Computed values

formula  space group  case  theory  formation energy [eV]
trigonal Se1 Te2 Zn3  P3m1, No. 156  neutral interstitial Se, 24 atoms per supercell, pure elements as reference  r²SCAN  1.82